DFT results

Q: What does rev-vdW-DF2 give for In₂GaSe₂S (space group No. 156) (external pressure of 1 GPa)?
A: The calculated smallest direct gap is 0.319 eV.

Task: estimate the HSE06+D3 result for Hf₃PtS₂Se₆ (space group No. 10) ([010] axis strained by +1%, remaining dimensions unchanged).
Answer: calculated smallest direct gap 0.981 eV, energy relative to the unstrained cell 0.955 meV/atom and uniaxial stress, positive in tension 1.371 GPa

Q: What does r2SCAN+D4 give for Mg4ZnS5 (space group R-3m) (on the lattice of Mg4ZnSe5)?
A: The calculated smallest direct gap is 2.470 eV.

Q: What does HSE12 give for beta-tetrathiafulvalene (C₆H₄S₄) (external pressure of 0.5 GPa)?
A: The calculated smallest direct gap is 2.929 eV and the hole mass (harmonic mean over directions) is 2.130 m_e.

Q: What does HSE give for Hf₂N₂Se (space group No. 194) (+1.6% biaxial (0001) strain at constant perpendicular cell length)?
A: The calculated smallest direct gap is 2.703 eV.

Task: estimate the r²SCAN result for Sr₂SnH₈ (space group No. 12) (+2% biaxial (001) strain at constant perpendicular cell length).
Answer: calculated smallest direct gap 2.868 eV

When unstrained LiTaO3 (R3c) is measured, the smallest direct gap is 4.9 eV (298 K).
Task: estimate the r²SCAN result for paraelectric lithium tantalate ([0001]–[11̄00] shear strain: +2.25%).
Answer: calculated smallest direct gap 3.800 eV

Task: estimate the RS-DDH result for ordered Hf₀.₅Ti₀.₅MoO₅ (space group No. 2).
Answer: calculated smallest direct gap 4.516 eV

Q: What does GW (G0W0 from r2SCAN) give for stannite Cu₂HgSiTe₄ (external pressure of 4 GPa)?
A: The calculated smallest direct gap is 0.844 eV.

Q: What does GW (G0W0 from r2SCAN) give for Bi₃NbO₇ (space group No. 20) (+0.8% (010) biaxial strain)?
A: The calculated smallest direct gap is 3.045 eV.

Task: estimate the HSEsol result for BaSc2B2O7 (space group Cmcm).
Answer: calculated smallest direct gap 6.506 eV

Task: estimate the rVV10 result for C₃H₅NS₂ (space group No. 2) (external pressure of 1.5 GPa).
Answer: calculated smallest direct gap 2.501 eV

Q: What does HSE12s give for ordered Mg₀.₂₅Cd₀.₂₅Zn₀.₂₅Hg₀.₂₅Te (space group No. 25) (+1% uniaxial strain parallel to [010])?
A: The calculated smallest direct gap is 1.538 eV.

Task: estimate the HSE result for ordered W₀.₂₅Mo₀.₇₅S₀.₅Te₁.₅ (space group No. 44) (+1.5% (010) biaxial strain).
Answer: calculated smallest direct gap 0.712 eV

When unstrained Tl2SiS3 (P-1) is measured, the band gap is 2.6 eV.
Task: estimate the HSE result for Tl₂SiS₃ (space group No. 12) (in the unit cell of Cs₂SiS₃).
Answer: calculated smallest direct gap 3.374 eV

Q: What does GW (G0W0 from r2SCAN) give for Sn₂BiNbO₆ (space group No. 146)?
A: The calculated smallest direct gap is 3.763 eV.

Q: What does PBE0 give for ZnTl₃AsSe₄ (space group No. 1) (in the unit cell of ZnIn₃AsSe₄)?
A: The calculated smallest direct gap is 1.373 eV.

Q: What does RS-DDH give for Rb₃TcO₄ (space group No. 121) ([100] axis strained by +2%, remaining dimensions unchanged)?
A: The calculated smallest direct gap is 3.703 eV.

Q: What does TPSSh give for CuCNSe (space group P63mc) (on the lattice of CuCNS)?
A: The calculated smallest direct gap is 2.914 eV and the median energy of the optical transitions is 6.314 eV.

Q: What does SCAN give for Ga₂InB₃N₆ (space group No. 189)?
A: The calculated smallest direct gap is 0.935 eV.

Q: What does HSE06+D3(BJ) give for HfSnS₂Se₂ (space group No. 10) (remark: doubtful)?
A: The calculated smallest direct gap is 1.493 eV.

Task: estimate the TASK result for Ag₂BiAsSe₄ (space group No. 74) (external pressure of 3 GPa) (remark: doubtful: the gap is so narrow that the bands may be crossed or inverted).
Answer: calculated smallest direct gap 1.177 eV

Task: estimate the GGA-PBEsol result for YSc2Ga2N5 (space group I4/mmm) (remark: doubtful: the gap is so narrow that the bands may be crossed or inverted).
Answer: calculated smallest direct gap 0.055 eV

Q: What does GW (G0W0 from r2SCAN) give for Cd₃Al₂Se₆ (space group No. 146)?
A: The calculated smallest direct gap is 2.735 eV.

Q: What does r²SCAN give for Sr₂PtNiO₆ (space group No. 148) (-1% (112̄0) biaxial strain) (remark: doubtful: the gap is so narrow that the bands may be crossed or inverted)?
A: The calculated smallest direct gap is 0.275 eV.

Q: What does r²SCAN give for CsCdZn₃As₃ (space group No. 25)?
A: The calculated smallest direct gap is 0.261 eV.

Q: What does HSE06+D3 give for CAl₄Cl₆O (space group No. 160) (external pressure of 0.5 GPa)?
A: The calculated smallest direct gap is 3.373 eV.

Task: estimate the WC result for ordered In₀.₂₅Al₀.₇₅Sb₀.₂₅As₀.₇₅ (space group No. 156) (-2% (0001) biaxial strain).
Answer: calculated smallest direct gap 0.421 eV

In the lab, ZnSnSb2 (I-42d) shows a band gap of 0.4 eV (chalcopyrite).
Task: estimate the HSE result for zinc tin antimonide (space group No. 122).
Answer: calculated smallest direct gap 0.480 eV

Q: What does evGW@r2SCAN give for AgS₂TaO₇ (space group No. 63)?
A: The calculated smallest direct gap is 5.360 eV and the median energy of the optical transitions is 11.57 eV.

Task: estimate the HSE result for Na3Nb2S11 (space group C2/c).
Answer: calculated smallest direct gap 2.211 eV and hole mass (harmonic mean over directions) 1.900 m_e

Task: estimate the LDA result for ordered Li₂Si₀.₅Ge₀.₅S₃ (space group No. 8) (+3% biaxial (001) strain at constant perpendicular cell length).
Answer: calculated smallest direct gap 1.173 eV